DFT results

samarium manganese copper phosphide (Sm2Mn3Cu9P7) (P-6) by r2SCAN meta-GGA → average QTAIM charge of Sm 1.64 e, average QTAIM charge of Mn 0.99 e, average QTAIM charge of Cu 0.18 e, average QTAIM charge of P -1.12 e
Y-Al compound Y5Al3 (I4/mcm) by r2SCAN meta-GGA → ΔEf -0.37 eV per atom
Th6Mn23-type Y6Fe23 by r2SCAN meta-GGA → magnetic moment per atom 1.88 μ_B/atom [measured: saturation moment per atom 1.57 μB (Th6Mn23 type, powder, 4.2 K, Faraday magnetometry)]
Sb4O5F2 (P21) by r2SCAN+rVV10 → average Bader volume of Sb 21.3 Å^3, average Bader volume of O 13.9 Å^3, average Bader volume of F 15.6 Å^3
La-Rh-Ga compound La2RhGa3 (Fmmm) by r2SCAN meta-GGA → average Bader volume of La 23.2 Å^3, average Bader volume of Rh 25.6 Å^3, average Bader volume of Ga 22.6 Å^3
C12H13FO4 (P21) by r2SCAN+rVV10 → V/N 9.0 Å3/atom
Pt-Au-Sn compound PtAuSn4 (P4/mmm) by r2SCAN meta-GGA → tin electric field gradient (Vzz) 5.34 ×10²¹ V/m², (Vxx − Vyy)/Vzz at the Sn site 0.83
rubidium potassium mercury chloride (RbKHgCl4) (P21/m) by r2SCAN with spin–orbit coupling → VB spin splitting 0.00 meV, coefficient α of the SOC-induced valence-band spin splitting 0.00 eV Å, spin-orbit-induced spin splitting in the conduction band 0.00 meV, spin-splitting parameter α of the conduction band 0.00 eV Å
Zr-Co-Zn compound Zr3Co2Zn3 (P-62m) by r2SCAN meta-GGA → ΔEf -0.27 eV per atom
Mg2SBr2 (R-3m) by r2SCAN+rVV10 → calculated smallest valence-to-conduction band separation at the same k-point 4.90 eV
cadmium chromium tin sulfide (CdCrSnS4) (Imma) by r2SCAN meta-GGA → density of states at the Fermi level with spin-orbit coupling 0.24 per eV per atom
CoGaBrCl4 (P-1) by r2SCAN+U+rVV10 → ΔEf -1.07 eV per atom
barium cobalt technetium oxide (Ba3CoTc2O9) (C2/m) by HSE06 hybrid DFT → largest unsigned sphere-projected magnetic moment among cobalt sites 2.65 μB, largest unsigned sphere-projected magnetic moment among technetium sites 1.01 μB, largest unsigned sphere-projected magnetic moment among oxygen sites 0.17 μB
La4GaPS2 (P2/m) by r2SCAN+rVV10 → 11 component of the elastic stiffness tensor in Voigt notation 118 GPa, 12 component of the elastic stiffness tensor in Voigt notation 38.4 GPa, 13 component of the elastic stiffness tensor in Voigt notation 51.2 GPa, 22 component of the elastic stiffness tensor in Voigt notation 120 GPa, 23 component of the elastic stiffness tensor in Voigt notation 55.6 GPa, 33 component of the elastic stiffness tensor in Voigt notation 109 GPa
TiPTe (Immm) by HSE06 hybrid DFT → calculated electronic band gap 0.00 eV
C16H32Cl2Ga2N2O2 (P-1) by r2SCAN+rVV10 → average Bader volume of N 13.1 Å^3, average Bader volume of H 6.5 Å^3, average Bader volume of Ga 12.3 Å^3, average Bader volume of C 10.2 Å^3, average Bader volume of O 15.2 Å^3, average Bader volume of Cl 34.8 Å^3
Ba-Al-Sn compound BaAlSn (P-6m2) by r2SCAN meta-GGA → reflection dip wavelength λ_dip 480 nm, reflectivity at the dip 34 %
Tl3NpSb2Te6 (C2/m) by r2SCAN+rVV10 → occupation n_6s per Tl atom 1.9, normalized first moment of the occupied Tl 6s projected density of states about the VBM -5.11 eV, occupation n_6p per Tl atom 1.1, occupation n_6d per Np atom 2.0, occupation n_5f per Np atom 4.2, normalized first moment of the occupied Np 5f projected density of states about the VBM -0.68 eV
titanium palladium germanide (TiPdGe) (Pnma) by r2SCAN meta-GGA → imaginary part of the interband dielectric function at 3 eV 12, imaginary part of the interband dielectric function at 5 eV 8.8
KV3O8 (P21/m) by r2SCAN meta-GGA → E_hull 0.0 meV per atom, cohesive energy of the solid 5.66 eV per atom, theoretical density 3.32 g/cm³
La2Ni3PdSi4 (P-4m2) by r2SCAN meta-GGA → reflectivity at 450 nm 42 %, reflectivity at 550 nm 45 %, reflectivity at 633 nm 46 %, reflectivity at 650 nm 47 %
In3Ga (Imm2) by r2SCAN meta-GGA → In 5s projected DOS at the Fermi level (states/eV per In atom) 0.13, In 5p projected DOS at the Fermi level (states/eV per In atom) 0.30, Ga 4s projected DOS at the Fermi level (states/eV per Ga atom) 0.10, Ga 4p projected DOS at the Fermi level (states/eV per Ga atom) 0.33
cobalt platinum telluride (CoPtTe4) (C2/m) by r2SCAN+rVV10 → average QTAIM charge of Co 0.14 e, average QTAIM charge of Pt -0.47 e, average QTAIM charge of Te 0.08 e
Ba-In-Ga-Bi compound Ba2In4Ga3Bi (P-4m2) by r2SCAN meta-GGA → reflectivity at 450 nm 62 %, reflectivity at 550 nm 60 %, reflectivity at 633 nm 60 %, reflectivity at 650 nm 60 %